Formula  Symmetry  Case  Method  Adsorption energy of S by a learned potential, on a structure that it relaxed and DFT didn't [eV]
NiO$_{6}$PtSr$_{3}$ (11$\bar{2}$0)  R$\bar{3}$c, rhombohedral  slab: large  learned potential, on a structure that it relaxed and DFT didn't  -0.11